DFT results

## LaInO3(100) (orthorhombic perovskite structure)/Re(0001) interface
r²SCAN+rVV10 results
equilibrium interface separation deq: 1.25 Å

## C(0001) (graphite structure)/Pb(111) interface
r²SCAN+rVV10 results
equilibrium interface separation deq: 3.58 Å

## RuO2(100) (rutile structure)/In(101) interface
r²SCAN+rVV10 results
equilibrium interface separation deq: 0.93 Å

## TiSi2(010) (C54 structure)/Pt(111) interface
r²SCAN+rVV10 results
equilibrium interface separation deq: 1.70 Å

## YF3(010) (β-YF3 structure)/Ni(001) interface
r²SCAN+rVV10 results
equilibrium interface separation deq: 2.02 Å

## YTaO4(−111) (M′-fergusonite structure)/In(101) interface
r²SCAN+rVV10 results
equilibrium interface separation deq: 2.32 Å

## HfO2(101) (tetragonal zirconia structure)/Fe(110) interface
r²SCAN+rVV10 results
equilibrium interface separation deq: 1.29 Å

## La2SiO5(−101) (X1 oxyorthosilicate structure)/CuAu(101) interface
r²SCAN+rVV10 results
equilibrium interface separation deq: 2.06 Å

## LiYF4(101) (scheelite structure)/Cd(0001) interface
r²SCAN+rVV10 results
equilibrium interface separation deq: 2.56 Å

## Fe(110) on LaAlO3(10−10) (rhombohedral perovskite structure)
r²SCAN+rVV10 results
equilibrium interface separation deq: 1.32 Å

## HfO2(210) (polar orthorhombic hafnia structure)/TiN(001) interface
r²SCAN+rVV10 results
equilibrium interface separation deq: 1.97 Å

## TaN(110) (rock salt structure)/Mo(110) interface
r²SCAN+rVV10 results
equilibrium interface separation deq: 1.99 Å

## SiC(11−20) (4H structure)/Ir(111) interface
r²SCAN+rVV10 results
equilibrium interface separation deq: 2.00 Å

## CaO(001) (rock salt structure)/Ca(111) interface
r²SCAN+rVV10 results
equilibrium interface separation deq: 2.76 Å

## Ir(001) on C(111) (diamond structure)
r²SCAN+rVV10 results
equilibrium interface separation deq: 1.90 Å

## Ga2O3(010) (β-gallia structure)/Sb(0001) interface
r²SCAN+rVV10 results
equilibrium interface separation deq: 2.16 Å

## ZrO2(001) (baddeleyite structure)/Cu(111) interface
r²SCAN+rVV10 results
equilibrium interface separation deq: 1.72 Å

## YF3(111) (β-YF3 structure)/RuAl(110) interface
r²SCAN+rVV10 results
equilibrium interface separation deq: 1.93 Å

## MgWO4(010) (wolframite structure)/Pd(001) interface
r²SCAN+rVV10 results
equilibrium interface separation deq: 2.16 Å

## Al2O3(100) (β-gallia structure)/CoAl(110) interface
r²SCAN+rVV10 results
equilibrium interface separation deq: 2.40 Å

## Cu(111) on Ga2O3(010) (β-gallia structure)
r²SCAN+rVV10 results
equilibrium interface separation deq: 1.89 Å

## SiO2(001) (α-cristobalite structure)/Ir(111) interface
r²SCAN+rVV10 results
equilibrium interface separation deq: 1.89 Å

## MgSiN2(100) (β-NaFeO2 structure)/Rh(001) interface
r²SCAN+rVV10 results
equilibrium interface separation deq: 1.69 Å

## HfO2(001) (baddeleyite structure)/Re(0001) interface
r²SCAN+rVV10 results
equilibrium interface separation deq: 1.46 Å